1. SrMgZrVO6 [F-43m]: r2SCAN meta-GGA density 4.712 g/cm³, mean distance to the nearest neighbour 2.093 Å, lattice constant a 7.903 Å, mean distance from the Mg site to its 12 nearest neighbours 2.795 Å
2. WTiV<sub>2</sub>O<sub>8</sub> [Cm]: r2SCAN meta-GGA density of states within about 0.4 eV of the Fermi level 0.240 states/eV per atom, spin polarisation near the Fermi level 71.21 %, largest spin moment on one atom 1.893 μB
3. C<sub>26</sub>H<sub>12</sub>S<sub>8</sub> [P-1]: HSE06+D3(BJ) calculated smallest direct gap 2.112 eV
4. Hg3Zn4Te7 [R3m], -3% biaxial strain in the (0001) plane: r2SCAN meta-GGA calculated smallest direct gap 0.224 eV
5. AgZnGaS<sub>3</sub> [Cm]: DFT-LDA (remark: doubtful: it includes the strain energy of another functional's geometry) formation energy -0.65 eV/atom
6. ScIrCo2 [P4/mmm]: DFT-LDA formation energy -0.30 eV/atom
7. Sc<sub>2</sub>S<sub>2</sub>Se [Immm]: DFT (PBEsol) (remark: without LO-TO splitting) highest zone-center phonon frequency 327 cm-1
8. CsMnOSe [P4/nmm]: r2SCAN+rVV10 (remark: not the ground state) net magnetic moment 1.00 μB/atom